{"compound": "Fe2Zn", "space_group": "I41/amd", "method": "r²SCAN", "bulk resistivity times mean free path along the axis where the product is largest [×10⁻¹⁶ Ω m²]": 15.7, "current spin polarisation P [%]": 62}
{"compound": "AuIn4Zn", "space_group": "P4/mmm", "method": "r²SCAN", "bulk resistivity times mean free path along the axis where the product is largest [×10⁻¹⁶ Ω m²]": 12.3}